Q: What does PBE0-D3(BJ)/SMD//B3LYP-D4 with no outer waters give for the aqueous conversion of [FeF(OH)(H2O)4] (octahedral, quintet) to [FeF(OH)(H2O)3] (square pyramidal, quintet) (balancing H2O in the liquid state) (remark: not checked against measurements)?
A: The standard Gibbs energy change at 25 °C is -6.8 kJ/mol.

Task: estimate the LC-ωPBE-D3(BJ)/SMD//B3LYP-D4 with no outer waters result for the aqueous conversion of [VO(C3H2O4)(OH)(H2O)2] (distorted octahedral, singlet, ligand bound by 2 carboxyl O) to [VO2(C3H3O4)(H2O)] (trigonal bipyramidal, singlet, ligand bound by 2 carboxyl O, protonated at carboxyl O) (balanced by liquid water; ligand, in any protonation state: malonate) (remark: not checked against measurements).
Answer: standard Gibbs energy change at 25 °C -6.8 kJ/mol

Q: What does ωB97M-V/SMD//B3LYP-D4 with no outer waters give for the aqueous conversion of [Cu(C2O4)2(H2O)]²⁻ (square pyramidal, doublet, ligand bound by 4 carboxyl O) to [Cu(C2O4)2]²⁻ (square planar, doublet, ligand bound by 4 carboxyl O) (balanced by liquid water; ligand, in any protonation state: oxalate) (remark: not checked against measurements)?
A: The standard Gibbs energy change at 25 °C is 0.6 kJ/mol.

Task: estimate the LC-ωPBE-D3(BJ)/SMD//B3LYP-D4 with no outer waters result for the aqueous conversion of [Hf(H3SiO4)(OH)4(H2O)]⁻ (octahedral, singlet, ligand bound by 1 O, protonated at O ×3) to [Hf(H3SiO4)(OH)4]⁻ (trigonal bipyramidal, singlet, ligand bound by 1 O, protonated at O ×3) (balanced by liquid water; ligand, in any protonation state: silicate) (remark: not checked against measurements).
Answer: standard Gibbs energy change at 25 °C 6.1 kJ/mol